First-principles data

HSE06 run on rhenium dioxide trifluoride [P21/c], (1 0 0) slab, F termination above O, from the bulk band edges finished: ionization energy = 10.34 eV
r2SCAN+rVV10 run on aluminum chloride [C2/m], (1 1 0) slab, Cl termination above Cl and Al finished: filled surface-state level above Ev = 0.66 eV, average surface stress (fxx + fyy)/2 (positive in tension) = -0.3 N/m
r²SCAN run on Sc0.733Y0.267Si [Cmcm], random solid solution finished: ΔE_mix = 24.3 meV atom⁻¹, enthalpic interaction parameter = 0.248 eV per shared site, calculated density = 3.69 g/cm3, volume expansion relative to Vegard's rule = 0.4 %
r²SCAN run on MnBe2 [P63/mmc], (10-11) slab, half a plane of Be termination above 2 Be finished: change in distance of the outermost Be atoms from the slab midplane on relaxation = -0.20 Å
r²SCAN run on DyPdGa2 [Cmcm], (1 1 0) slab, Dy termination above Pd finished: E_vac − EF = 3.00 eV
r²SCAN run on CoRhMnGe [Fm-3m], random solid solution finished: volume per atom = 12.7 A^3/atom
r2SCAN with HSE06 band edges run on Sr2Zr3O8 [C2/m], substitutional chlorine impurity at the oxygen site, 4i site at (0.4, 0, 0.55), under the growth conditions most favorable for the defect (remark: further charges may be stable) finished: E_f(q = +1, EF = E_VBM) = -3.29 eV, E_f(q = 0, EF = E_VBM) = 1.43 eV
r2SCAN with HSE06 band edges run on BeCN2 [I-4m2], native nitrogen interstitial finished: zero-phonon line energy E_ZPL for capture of an electron by the defect with charge 0 = 3.13 eV, relaxation energy E_rel (electron capture, initial charge 0) = 0.71 eV, mean phonon energy Eph for capture of an electron by the 0 charge state = 129 meV, classical barrier for nonradiative electron capture in the 0 charge state = 2.06 eV, PL band maximum ħω_max for radiative capture of a CBM electron in charge state 0 = 2.42 eV, emission FWHM at 300 K for electron capture in charge state 0 = 0.72 eV
r²SCAN run on MgNiIr [Imma], (011) surface, ending in Ni2Ir over Mg finished: E_vac − EF = 5.17 eV
r²SCAN run on HfRh [Pm-3m], (1 1 1) slab, half a plane of Rh termination above Hf finished: E_vac − EF = 3.68 eV
PBE0 run on ferroelectric orthorhombic hafnium oxide, hafnium–oxygen divacancy (remark: v_Hf(-4) may not be converged; v_Hf can rearrange into a lower defect) finished: binding energy (positive if bound) for v_Hf⁻⁴ + v_O⁺² -> (v_Hf-v_O)⁻² = 3.24 eV, binding energy (positive if bound) for v_Hf⁻⁴ + v_O⁺¹ -> (v_Hf-v_O)⁻³ = 1.83 eV
r2SCAN with HSE06 band edges run on strontium cyanate [R3c] finished: p-type pinning energy E_pin(p) − E_VBM = 1.73 eV
r2SCAN+rVV10 with HSE06 band edges run on GeS [P21/m], F on S's site (remark: The perfect crystal gains by a distortion that a defect or a carrier set off in another calculation, so it is probably unstable at 0 K, and these numbers are for the undistorted form) finished: zero-phonon line energy E_ZPL for capture of an electron by the defect with charge 0 = 0.26 eV, relaxation energy E_rel (electron capture, initial charge 0) = 0.62 eV
HSE06 run on NaCl-type strontium oxide, (1 0 0) slab, SrO termination above SrO, from the bulk band edges finished: electron affinity (EA) = -0.25 eV [experimental value: SrO (Fm-3m): electron affinity = 1 eV]
r2SCAN+rVV10 with HSE06 band edges run on Ba2CaAl2As4 [C2/m], calcium on the barium site, growth conditions most conducive to defect formation finished: E_f(q = 0, EF = E_VBM) = 0.39 eV
r2SCAN with HSE06 band edges run on Si2ON2 [Cmc21], Hf on Si's site, in the growth that favours it most finished: ΔHf (EF = E_VBM + Eg/2) = 2.20 eV